formula	case	theory	remark	log10 rate constant (cm3 molecule-1 s-1, 100 °C, high-P limit)	log10 rate constant (cm3 molecule-1 s-1, 200 °C, high-P limit)	log10 rate constant (cm3 molecule-1 s-1, 300 °C, high-P limit)	log10 rate constant (cm3 molecule-1 s-1, 400 °C, high-P limit)
gas-phase silyl group transfer between YCl3 and Si2H6 producing Y(SiH3)Cl2 and SiH3Cl	-	transition-state theory with Eckart tunneling on PBE0-D3(BJ)//ωB97X-D3(BJ)	not checked against measurements	-28.0	-24.3	-22.3	-21.1
the gas-phase ligand exchange SiH2I2 + Zn(C2H5)2 → SiHI2CH2CH3 + ZnH(C2H5)	-	transition-state theory with Eckart tunneling on PBE0-D3(BJ)//ωB97X-D3(BJ)	not checked against measurements	-29.5	-26.5	-24.6	-23.2
oxidative addition reaction Ni(CO)3 + CH3OH → NiH(CH3O)(CO)3 in the gas phase	-	transition-state theory with Eckart tunneling on r²SCAN-D4//ωB97X-D3(BJ)	the same calculation in ωB97M-V missed its lab check on rates; a far lower saddle may exist; may be far slower at low pressure	-34.3	-29.9	-27.0	-24.9
gas-phase protolysis Ru(EtCp)(dmpd) + N2H4 → Ru(NH2NH)(EtCp) + Hdmpd	Hdmpd: 2,4-dimethyl-1,3-pentadiene, dmpd: 2,4-dimethylpentadienyl	transition-state theory with Eckart tunneling on ωB97M-V//ωB97X-D3(BJ)	this method missed its lab check on rates	-28.2	-25.3	-23.5	-22.2
the gas-phase abstraction Zn(CH3)2 + CH3 → Zn(CH2)(CH3) + CH4	-	transition-state theory with Eckart tunneling on ωB97M-V//ωB97X-D3(BJ)	-	-18.8	-17.6	-16.7	-16.0
homogeneous gas reaction in which MoO2Cl2 and SiH2Cl2 swap ligands to yield MoH(O)2Cl and SiHCl3	-	transition-state theory with Eckart tunneling on CCSD(T)//ωB97X-D3(BJ)	not checked against measurements; its basis overbinds saddles with such heavy atoms, so the barrier is probably too low	-29.4	-26.4	-24.4	-23.0
the gas-phase ligand exchange GeCl4 + Zn(C2H5)2 → GeCl3CH2CH3 + Zn(C2H5)Cl	-	transition-state theory with Eckart tunneling on PW6B95-D3(BJ)//ωB97X-D3(BJ)	not checked against measurements	-23.4	-21.7	-20.6	-19.8
gas-phase reaction MoH2Cp2 + Si(OH)(NH2)3 → MoH2(OSi(NH2)3)Cp + CpH	second reactant: a molecular model of a silanol on nitride; surface modeled: silicon nitride	transition-state theory with Eckart tunneling on PW6B95-D3(BJ)//ωB97X-D3(BJ)	not checked against measurements	-38.8	-34.1	-31.1	-28.9